Simulation summary

Within r²SCAN+U, 6H-Ba3Cr2WO9 [P63/mmc] is found to have a valence-band separation Ev1 − Ev2 within the VBM spin channel of 0.00 eV. Within r²SCAN, Ni5Ag3 [Cmmm] is found to have a Fermi-level DOS projected onto Ni 3d orbitals (per eV per Ni atom) of 1.06 and a Fermi-level DOS projected onto Ag 4d orbitals (per eV per Ag atom) of 0.11.